Calculated properties

RPBE ΔSCF on r2SCAN+rVV10 geometries predicts that a C atom (bonded to H and 2 C, and to 3 Ru of the surface) of intact adsorbed HfCp2Me2 on clean Ru(0001) (coverage 0.99 × 10¹⁴ cm⁻²) (remark: not checked against measurements; partly dissociated, with a bond stretched by over 18%) has a core-level C 1s binding-energy shift (relative to C bonded to H, 2 C and Hf in gaseous HfCp2Me2, after adding the adsorbate-free surface's work function) of -0.30 eV.
r2SCAN ΔSCF on r2SCAN+rVV10 geometries predicts that a C atom (bonded to H, 2 C and Ru, and to W of the surface) of intact adsorbed (2,4-dimethylpentadienyl)(ethylcyclopentadienyl)ruthenium on clean W(110) (coverage 0.88 × 10¹⁴ cm⁻²) (remark: not checked against measurements; partly dissociated, with a bond stretched by over 18%) has a core-level C 1s binding-energy shift (relative to C bonded to H, 2 C and Ru in gaseous Ru(EtCp)(dmpd), 1.43, 1.43 and 2.19 Å from its heavy neighbours, after adding the adsorbate-free surface's work function) of -0.12 eV, an initial-state part of the C 1s shift (relative to C bonded to H, 2 C and Ru in gaseous Ru(EtCp)(dmpd), 1.43, 1.43 and 2.19 Å from its heavy neighbours, after adding the adsorbate-free surface's work function) of 2.16 eV and a final-state (screening) part of the C 1s shift (relative to C bonded to H, 2 C and Ru in gaseous Ru(EtCp)(dmpd), 1.43, 1.43 and 2.19 Å from its heavy neighbours, after adding the adsorbate-free surface's work function) of -2.28 eV.
r2SCAN ΔSCF on r2SCAN+rVV10 geometries gives a C atom (in C2H6Al; bonded to 3 H and Al, and to Pd of the surface) of the adsorbed product of the step AlMe3 → AlMe2* + Me* on clean Pd(111) (coverage 0.95 × 10¹⁴ cm⁻²) (remark: not checked against measurements; the product may have lower forms) a vacuum-referenced C 1s BE shift (adsorbate-free substrate's work function added) from the vapor-phase AlMe3 value for C with bonds to 3 H and Al of -0.78 eV, an initial-state part of the C 1s shift (relative to C bonded to 3 H and Al in gaseous AlMe3, after adding the adsorbate-free surface's work function) of 2.45 eV and a final-state (screening) part of the C 1s shift (relative to C bonded to 3 H and Al in gaseous AlMe3, after adding the adsorbate-free surface's work function) of -3.23 eV.
r2SCAN ΔSCF on r2SCAN+rVV10 geometries predicts that a C atom (in C10H16, which has no bond to the surface; bonded to 3 C; one of 4 alike) of reacted Sr(C5Me5)2 (split into C10H15Sr (on O) and C10H16 (with H from the slab, with no bond to the surface)) on SiO2(101) (α-cristobalite, single SiOH: 4.9 nm⁻²) (coverage 0.61 × 10¹⁴ cm⁻²) (remark: not checked against measurements; other products may be lower) has a core-level C 1s binding-energy shift (relative to C bonded to 3 C and Sr in gaseous Sr(C5Me5)2) of 0.77 eV, an initial-state part of the C 1s shift (relative to C bonded to 3 C and Sr in gaseous Sr(C5Me5)2) of 1.03 eV and a final-state (screening) part of the C 1s shift (relative to C bonded to 3 C and Sr in gaseous Sr(C5Me5)2) of -0.26 eV.
HSE06 ΔSCF on r2SCAN+rVV10 geometries predicts that a C atom (bonded to H, N and C; one of 2 alike) of intact adsorbed pyridine on amorphous Ta2O5 with a surface OH density of 4.7 nm⁻² (coverage 0.79 × 10¹⁴ cm⁻²) (remark: not checked against measurements; one small patch, and a learned potential made the glass; the surface is metastable, as it has a lower form) has a ΔBE(C 1s) relative to C bonded to H, N and C in gaseous pyridine of -0.85 eV.
all-electron r2SCAN ΔSCF on r2SCAN+rVV10 geometries gives a C atom (bonded to N and 3 C) of gaseous tert-butylamine (tBuNH2) (isolated molecule) a C 1s core-level shift with respect to C bound to 4 H atoms in gaseous CH4 of 0.61 eV.
RPBE ΔSCF on r2SCAN+rVV10 geometries gives a C atom (in C8H10O2Ru; bonded to O and Ru, and to Pt of the surface; one of 2 alike) of the adsorbed product of the step Ru(dmbd)(CO)3 → Ru(dmbd)(CO)2* + CO* (dmbd = 2,3-dimethylbutadiene) on Pt(111), with a quarter layer of O in fcc hollows (2×2) (coverage 0.94 per nm²) (remark: not checked against measurements; the program warned about the relaxation's electronic state; the product may have lower forms) a C 1s core-level shift (CLS), vacuum-referenced by adding the adsorbate-free surface's work function, from the C with bonded neighbors O and Ru in gaseous Ru(dmbd)(CO)3 of -1.60 eV.
r2SCAN ΔSCF on r2SCAN+rVV10 geometries predicts that a C atom (in C9H21O3Ti; bonded to 3 H and C; one of 6 alike) of the adsorbed product of the step O-H* + Ti(OiPr)4 → O-Ti(OiPr)3* + iPrOH on hydroxylated m-ZrO2(001) at a bridging OH coverage of 7.5 nm⁻² (coverage 0.93 × 10¹⁴ cm⁻²) (remark: not checked against measurements; the product may have lower forms) has a core-level C 1s binding-energy shift (relative to C bonded to 3 H and C in gaseous Ti(OiPr)4) of -0.45 eV, an initial-state part of the C 1s shift (relative to C bonded to 3 H and C in gaseous Ti(OiPr)4) of 0.53 eV and a final-state (screening) part of the C 1s shift (relative to C bonded to 3 H and C in gaseous Ti(OiPr)4) of -0.98 eV.
PBEsol ΔSCF on r2SCAN+rVV10 geometries gives a C atom (in C2H5Zn; bonded to 3 H and C) of the adsorbed product of the step ZnEt2 → ZnEt* + Et* on bare TiN(100) (coverage 0.86 per nm²) (remark: not checked against measurements; the product may have lower forms) a C 1s core-level shift vs. C bonded to 3 H and C in gaseous DEZ (adsorbate-free surface work function added) of -2.19 eV.
HSE06 ΔSCF on r2SCAN+rVV10 geometries gives a C atom (bonded to 3 H and In; C-In 2.18 Å) of intact adsorbed (3-dimethylaminopropyl)dimethylindium on amorphous InGaZnO4 with 6.9 OH per nm² (coverage 0.86 per nm²) (remark: not checked against measurements; one small patch, and a learned potential made the glass; the surface is metastable, as it has a lower form; partly dissociated, with a bond stretched by over 18%; a bond of the surface opens) a core-level C 1s binding-energy shift (relative to C bonded to 3 H and In in gaseous InMe2(dmp)) of -0.59 eV.
RPBE ΔSCF on r2SCAN+rVV10 geometries gives a C atom (bonded to 3 C and O) of intact adsorbed tBuOH on bare CoSi2(111), ending in a Si-Co-Si trilayer (coverage 0.91 per nm²) (remark: not checked against measurements) a core-level C 1s binding-energy shift (relative to C bonded to O and 3 C in gaseous tBuOH, after adding the adsorbate-free surface's work function) of -0.17 eV.
PBEsol ΔSCF on r2SCAN+rVV10 geometries predicts that a C atom (in C5HF6O2; bonded to 3 F and C; one of 2 alike) of reacted hexafluoroacetylacetone (enol) (split into C5HF6O2 (on Zn) and H (on O)) on fluorinated wurtzite ZnO(10-10), with 11.9 F per nm² (coverage 0.75 per nm²) (remark: not checked against measurements; the surface is metastable, as it has a lower form; other products may be lower) has a ΔBE(C 1s) relative to the C bonded to 3 F and C in gaseous hfacH, average of 2 such atoms of -0.75 eV.
PBEsol ΔSCF on r2SCAN+rVV10 geometries gives a C atom (bonded to H, N and C; one of 2 alike) of intact adsorbed pyridine on fluorinated anatase TiO2(101), with 5.2 terminal F and 5.2 bridging F per nm² (coverage 0.86 per nm²) (remark: not checked against measurements) a ΔBE(C 1s) relative to C bonded to H, N and C in gaseous pyridine of 0.67 eV.
PBEsol ΔSCF on r2SCAN+rVV10 geometries predicts that a C atom (in C2H6N; bonded to 3 H and N; C-N 1.45 Å) of reacted ZrCp(NMe2)3 (split into C9H17N2Zr (on Al and N) and C2H6N (on Al)) on clean AlN(10-10) surface (coverage 0.59 × 10¹⁴ cm⁻²) (remark: not checked against measurements; other products may be lower) has a carbon 1s binding energy minus that of carbon bonded to 3 hydrogen atoms and one nitrogen atom in gaseous ZrCp(NMe2)3 of -0.82 eV.
HSE06 ΔSCF on r2SCAN+rVV10 geometries gives a C atom (in a molecule with no bond to the surface; bonded to 3 H and Si; one of 6 alike) of intact adsorbed SiMe3(NHSiMe3) on amorphous HfO2 with 6.7 OH per nm² (coverage 0.84 per nm²) (remark: not checked against measurements; one small patch, and a learned potential made the glass) a core-level C 1s binding-energy shift (relative to C bonded to 3 H and Si in gaseous SiMe3(NHSiMe3)) of -0.80 eV.
HSE06 ΔSCF on r2SCAN+rVV10 geometries predicts that a C atom (bonded to 3 H and C; one of 12 alike) of intact adsorbed Hf(OtBu)4 on amorphous Al2O3 with 7.2 OH per nm² (coverage 0.45 per nm²) (remark: not checked against measurements; one small patch, and a learned potential made the glass; the surface is metastable, as it has a lower form; partly dissociated, with a bond stretched by over 18%; a bond of the surface opens) has a core-level C 1s binding-energy shift (relative to C bonded to 3 H and C in gaseous Hf(OtBu)4) of -0.51 eV.